{"compound": "the reaction 4 TiCpCl3(g) + SiHCl3(g) + H2(g) → TiSi(s) + 3 TiCl4(g) + 10 C2H2(g) + 3 HCl(g)", "method": "ωB97M(2) with measured sublimation enthalpies and rev-vdW-DF2's formation energy of the solid", "remark": "the same calculation in ωB97M-V missed its lab check", "reaction enthalpy at 298 K [eV]": 24.97}
{"compound": "reaction Co(Me-amd)2(g) + 2 SiH4(g) → CoSi2(s) + C2H4(g) + C2H2(g) + 4 HCN(g) + 8 H2(g)", "system": "Me-amd: N,N'-dimethylacetamidinate", "method": "ωB97M(2) with measured sublimation enthalpies and rev-vdW-DF2's formation energy of the solid", "remark": "the same calculation in ωB97M-V missed its lab check", "reaction enthalpy at 298 K [eV]": 5.46}
{"compound": "reaction 2 Ru(Me-amd)2(CO)2(g) + 3 SiH4(g) → Ru2Si3(s) + 4 CH3NCCH2(g) + 4 HCN(g) + 4 CO(g) + 12 H2(g)", "system": "Me-amd: N,N'-dimethylacetamidinate", "method": "CCSD(T) with measured sublimation enthalpies and rev-vdW-DF2's formation energy of the solid", "reaction enthalpy at 298 K [eV]": 10.28}
{"compound": "reaction Ni(dmap)2(g) + 4 SiH3Cl(g) → NiSi2(s) + Hdmap(g) + CH3N(CH3)CH2C(CH3)O(g) + 2 SiH2Cl2(g) + 4 H2(g)", "system": "Hdmap: 1-dimethylamino-2-propanol, dmap: 1-dimethylamino-2-propoxide", "method": "ωB97M-V with measured sublimation enthalpies and rev-vdW-DF2's formation energy of the solid", "remark": "this method missed its lab check", "reaction enthalpy at 298 K [eV]": -1.60}
{"compound": "reaction 2 Ti(N(CH3)2)2Cl2(g) + 2 SiH4(g) → TiSi2(s) + TiCl4(g) + 4 CH3NCH2(g) + 6 H2(g)", "method": "CCSD(T) with measured sublimation enthalpies and rev-vdW-DF2's formation energy of the solid", "reaction enthalpy at 298 K [eV]": 4.79}
{"compound": "the reaction 5 Mo((CH3)3CN)2(N(CH3)2)2(g) + 3 SiH3CH3(g) → Mo5Si3(s) + 10 CH3C(CH2)CH3(g) + 3 CH3NCH2(g) + 17 HCN(g) + 28 H2(g)", "method": "ωB97M(2) with measured sublimation enthalpies and rev-vdW-DF2's formation energy of the solid", "remark": "the same calculation in ωB97M-V missed its lab check", "reaction enthalpy at 298 K [eV]": 29.05}
{"compound": "reaction 2 NiCp(NO)(g) + 3 Al(CH3)3(g) + 21/2 H2(g) → Ni2Al3(s) + 2 CpH(g) + 9 CH4(g) + 2 NH3(g) + 2 H2O(g)", "method": "ωB97M-V with measured sublimation enthalpies and rev-vdW-DF2's formation energy of the solid", "remark": "this method missed its lab check", "reaction enthalpy at 298 K [eV]": -17.23}
{"compound": "reaction Pt(acac)2(g) + 23 H2O2(g) → Pt(s) + 10 CO2(g) + 30 H2O(g)", "system": "acac: acetylacetonate", "method": "ωB97M-V with measured sublimation enthalpies", "remark": "this method missed its lab check", "reaction enthalpy at 298 K [eV]": -76.31}
{"compound": "the reaction Ru(acac)3(g) + 7 AlH3(N(CH3)3)(g) → RuAl6(s) + AlH2(acac)(g) + 7 N(CH3)3(g) + 2 CH3CHCH2(g) + 4 CO(g) + 21/2 H2(g)", "system": "acac: acetylacetonate", "method": "ωB97M-V with measured sublimation enthalpies and rev-vdW-DF2's formation energy of the solid", "remark": "this method missed its lab check", "reaction enthalpy at 298 K [eV]": 0.48}
{"compound": "the reaction 5 Ti(CH3)Cl3(g) + 7 Si3H8(g) → Ti5Si3(s) + 3 SiH3CH3(g) + 15 SiH3Cl(g) + 2 CH4(g)", "method": "ωB97M-V with measured sublimation enthalpies and rev-vdW-DF2's formation energy of the solid", "remark": "this method missed its lab check", "reaction enthalpy at 298 K [eV]": -9.36}
{"compound": "W(C₆H₆)₂(gas) + 6 H₂O₂(gas) → W(solid) + C₆H₆(gas) + 6 CO₂(gas) + 9 H₂(gas)", "method": "CCSD(T) with measured sublimation enthalpies", "reaction enthalpy at 298 K [eV]": -18.99}
{"compound": "reaction Rh(hfac)(CO)2(g) + 10/3 O3(g) + 5/2 H2(g) → Rh(s) + 7 CO2(g) + 6 HF(g)", "system": "hfac: hexafluoroacetylacetonate", "method": "ωB97M-V with measured sublimation enthalpies", "remark": "this method missed its lab check", "reaction enthalpy at 298 K [eV]": -31.93}
{"compound": "reaction Ru(C2H5)Cp(CO)2(g) + 14 H2O(g) → Ru(s) + 7 CO2(g) + 2 CO(g) + 19 H2(g)", "method": "ωB97M(2) with measured sublimation enthalpies", "remark": "the same calculation in ωB97M-V missed its lab check", "reaction enthalpy at 298 K [eV]": 6.79}
{"compound": "reaction Cu(P(CH3)3)Cp(g) + 17/2 H2O2(g) → Cu(s) + P(CH3)3(g) + CO2(g) + 4 CO(g) + 11 H2O(g)", "method": "ωB97M-V with measured sublimation enthalpies", "remark": "this method missed its lab check", "reaction enthalpy at 298 K [eV]": -25.47}
{"compound": "reaction 2 Co(acac)3(g) + 11 Si2Cl6(g) → Co2Si(s) + 21 SiCl2(g) + 9 C2H2(g) + 12 CO(g) + 24 HCl(g)", "system": "acac: acetylacetonate", "method": "ωB97M-V with measured sublimation enthalpies and rev-vdW-DF2's formation energy of the solid", "remark": "this method missed its lab check", "reaction enthalpy at 298 K [eV]": 79.65}
{"compound": "TaF₅(g) + 13/4 SiH₂Cl₂(g) → TaSi₂(s) + 5/4 SiF₄(g) + 13/2 HCl(g)", "method": "ωB97M-V with measured sublimation enthalpies and rev-vdW-DF2's formation energy of the solid", "remark": "this method missed its lab check", "reaction enthalpy at 298 K [eV]": 1.75}
{"compound": "the reaction Ru(CO)5(g) + 3/2 AlH(CH3)2(g) → RuAl(s) + 1/2 Al(CH3)3(g) + 5 CO(g) + 3/2 CH4(g)", "method": "CCSD(T) with measured sublimation enthalpies and rev-vdW-DF2's formation energy of the solid", "reaction enthalpy at 298 K [eV]": -0.95}
{"compound": "reaction Ir(hfac)(CO)2(g) + 3 CH3OH(g) → Ir(s) + 3/2 C2H2(g) + 7 CO(g) + 2 H2(g) + 6 HF(g)", "system": "hfac: hexafluoroacetylacetonate", "method": "ωB97M-V with measured sublimation enthalpies", "remark": "this method missed its lab check", "reaction enthalpy at 298 K [eV]": 4.97}
{"compound": "reaction Sc(Me-amd)Cp2(g) + SiH3Cl(g) → ScSi(s) + 5/2 CpH(g) + 3/2 HCN(g) + 9/4 H2(g) + 1/4 N2(g) + HCl(g)", "system": "Me-amd: N,N'-dimethylacetamidinate", "method": "ωB97M(2) with measured sublimation enthalpies and rev-vdW-DF2's formation energy of the solid", "remark": "the same calculation in ωB97M-V missed its lab check", "reaction enthalpy at 298 K [eV]": 5.92}
{"compound": "the reaction 3 MoBr4(g) + 5 SiH3CH3(g) → Mo3Si(s) + 4 SiHBr3(g) + 11/2 H2(g) + 5 CH3(g)", "method": "ωB97M-V with measured sublimation enthalpies and rev-vdW-DF2's formation energy of the solid", "remark": "this method missed its lab check", "reaction enthalpy at 298 K [eV]": -0.70}
{"compound": "reaction MoBr₄(g) + 4 SiH₂I₂(g) → MoSi₂(s) + 2 SiBr₂(g) + 8 HI(g)", "method": "ωB97M-V with measured sublimation enthalpies and rev-vdW-DF2's formation energy of the solid", "remark": "this method missed its lab check", "reaction enthalpy at 298 K [eV]": 2.85}
{"compound": "reaction Cu(hfac)(cod)(g) + 3 AlH3(N(CH3)3)(g) → CuAl2(s) + AlH2(hfac)(g) + cod(g) + 3 N(CH3)3(g) + 7/2 H2(g)", "system": "cod: 1,5-cyclooctadiene, hfac: hexafluoroacetylacetonate", "method": "ωB97M-V with measured sublimation enthalpies and rev-vdW-DF2's formation energy of the solid", "remark": "this method missed its lab check", "reaction enthalpy at 298 K [eV]": -1.12}
{"compound": "the reaction Ni(acac)2(g) + CH3OH(g) → Ni(s) + 2 Hacac(g) + HCHO(g)", "system": "Hacac: acetylacetone (enol), acac: acetylacetonate", "method": "ωB97M-V with measured sublimation enthalpies", "remark": "this method missed its lab check", "reaction enthalpy at 298 K [eV]": 0.38}
{"compound": "reaction Ti(N(CH3)2)3Cp(g) + [AlCl3]2(g) + 3 H2(g) → TiAl(s) + AlCp(g) + 3/2 HN(CH3)2(g) + 3/2 CH3NCH2(g) + 6 HCl(g)", "method": "ωB97M(2) with measured sublimation enthalpies and rev-vdW-DF2's formation energy of the solid", "remark": "the same calculation in ωB97M-V missed its lab check", "reaction enthalpy at 298 K [eV]": 11.10}